Computed values

[r2SCAN] amorphous InGaZnO4 of low density (4.75 g/cm³), Zn atom (with a share of the trapped electrons; neighbours O at 1.99, 2.00 and 2.04 Å; nearest metal Zn at 2.35 Å; 2.98 Å from the defect) at an O vacancy holding one H (charge -1; as H on metal; the missing O was bonded to 1 In, 2 Ga and 1 Zn; nearest metals Ga at 1.9 Å, Ga at 2.2 Å, In at 2.3 Å, Ga at 2.9 Å and Zn at 3.0 Å) (remark: not checked against measurements; a learned potential made the glass; metals trap two of the electrons, and in HSE06 such forms are almost never as stable as charge +1; without the cell's charged background, about 0.2 eV higher per unit of positive charge; with the core hole its sign may differ): initial-state Zn 1s core-level binding energy shift relative to the Zn average in the defect-free film = 0.34 eV, ΔE_B(Zn 1s, initial state) with respect to the same site in the defect-free cell = 0.05 eV